{"formula": "3C-SiC (F-43m) with V on 3.12% of the C sites (1.5×10²¹ cm⁻³)", "case": "periodic array of neutral dopants, at the undoped r2SCAN lattice, site symmetry 3m, no spin-orbit coupling", "xc": "TASK on r²SCAN geometries", "remark": "not checked against measurements; the valence band edge is ill-defined", "calculated second-lowest majority-spin impurity band in the forbidden gap, mean energy relative to the valence band edge [eV]": 1.45, "calculated onset of the second-lowest majority-spin impurity band in the band gap above the VBM [eV]": 1.14, "calculated top of the second-lowest majority-spin impurity band in the band gap, measured from the valence-band maximum [eV]": 1.61, "filling fraction of the second-lowest in-gap impurity band in the majority-spin channel [%]": 100, "fraction on the vanadium atom of the second-lowest majority-spin impurity band in the gap [%]": 63, "site-projected weight on the neighbors of V (second in-gap impurity band from the bottom, majority spin) [%]": 6}
{"formula": "4H-SiC (P63mc) with Mn on 6.25% of the Si sites (3.0×10²¹ cm⁻³)", "case": "periodic array of neutral dopants, site beside 4 C (quasi-cubic), at the undoped r2SCAN lattice, site symmetry 3m, no spin-orbit coupling", "xc": "TASK on r²SCAN geometries", "remark": "not checked against measurements; another form is close in energy, and other methods may prefer it", "calculated second-lowest majority-spin impurity band in the forbidden gap, mean energy relative to the valence band edge [eV]": 1.65, "calculated onset of the second-lowest majority-spin impurity band in the band gap above the VBM [eV]": 1.15, "calculated top of the second-lowest majority-spin impurity band in the band gap, measured from the valence-band maximum [eV]": 2.22, "filling fraction of the second-lowest in-gap impurity band in the majority-spin channel [%]": 6, "fraction on the manganese atom of the second-lowest majority-spin impurity band in the gap [%]": 46, "site-projected weight on the neighbors of Mn (second in-gap impurity band from the bottom, majority spin) [%]": 33}
{"formula": "MgZnO₂(Pmc21):W_Zn 6.25%, 1.3×10²¹ cm⁻³", "case": "ordered alloy, periodic array of neutral dopants, at the undoped r2SCAN lattice, site symmetry 1, no spin-orbit coupling", "xc": "DFT (r2SCAN)", "remark": "not checked against measurements; another form is close in energy, and other methods may prefer it", "calculated second-lowest majority-spin impurity band in the forbidden gap, mean energy relative to the valence band edge [eV]": 2.44, "calculated onset of the second-lowest majority-spin impurity band in the band gap above the VBM [eV]": 2.43, "calculated top of the second-lowest majority-spin impurity band in the band gap, measured from the valence-band maximum [eV]": 2.46, "filling fraction of the second-lowest in-gap impurity band in the majority-spin channel [%]": 100, "fraction on the tungsten atom of the second-lowest majority-spin impurity band in the gap [%]": 67, "site-projected weight on the neighbors of W (second in-gap impurity band from the bottom, majority spin) [%]": 16}
{"formula": "rutile GeO2 (P42/mnm) with W on 4.17% of the Ge sites (1.5×10²¹ cm⁻³)", "case": "periodic array of neutral dopants, at the undoped r2SCAN lattice, site symmetry mmm, no spin-orbit coupling", "xc": "LAK on r²SCAN geometries", "remark": "not checked against measurements; another form is close in energy, and other methods may prefer it", "calculated second-lowest majority-spin impurity band in the forbidden gap, mean energy relative to the valence band edge [eV]": 2.83, "calculated onset of the second-lowest majority-spin impurity band in the band gap above the VBM [eV]": 2.80, "calculated top of the second-lowest majority-spin impurity band in the band gap, measured from the valence-band maximum [eV]": 2.88, "filling fraction of the second-lowest in-gap impurity band in the majority-spin channel [%]": 100, "fraction on the tungsten atom of the second-lowest majority-spin impurity band in the gap [%]": 70, "site-projected weight on the neighbors of W (second in-gap impurity band from the bottom, majority spin) [%]": 19}
{"formula": "cubic BN (F-43m) with Si on 3.12% of the N sites (2.7×10²¹ cm⁻³)", "case": "periodic array of neutral dopants, at the undoped r2SCAN lattice, site symmetry 3m, no spin-orbit coupling", "xc": "LAK on r²SCAN geometries", "remark": "not checked against measurements; another form is close in energy, and other methods may prefer it", "calculated second-lowest majority-spin impurity band in the forbidden gap, mean energy relative to the valence band edge [eV]": 1.84, "calculated onset of the second-lowest majority-spin impurity band in the band gap above the VBM [eV]": 1.66, "calculated top of the second-lowest majority-spin impurity band in the band gap, measured from the valence-band maximum [eV]": 2.07, "filling fraction of the second-lowest in-gap impurity band in the majority-spin channel [%]": 100, "fraction on the silicon atom of the second-lowest majority-spin impurity band in the gap [%]": 26, "site-projected weight on the neighbors of Si (second in-gap impurity band from the bottom, majority spin) [%]": 31}
{"formula": "hexagonal AlN (P63mc) in which C substitutes for 1.39% of the Al (dopant concentration 6.7×10²⁰ cm⁻³)", "case": "periodic neutral dopants, r2SCAN lattice of the undoped material, dopant site symmetry m, SOC not included", "xc": "TASK on r²SCAN geometries", "remark": "not checked against measurements; another form is close in energy, and other methods may prefer it", "calculated second-lowest majority-spin impurity band in the forbidden gap, mean energy relative to the valence band edge [eV]": 2.99, "calculated onset of the second-lowest majority-spin impurity band in the band gap above the VBM [eV]": 2.98, "calculated top of the second-lowest majority-spin impurity band in the band gap, measured from the valence-band maximum [eV]": 3.00, "filling fraction of the second-lowest in-gap impurity band in the majority-spin channel [%]": 100, "fraction on the carbon atom of the second-lowest majority-spin impurity band in the gap [%]": 52, "site-projected weight on the neighbors of C (second in-gap impurity band from the bottom, majority spin) [%]": 25}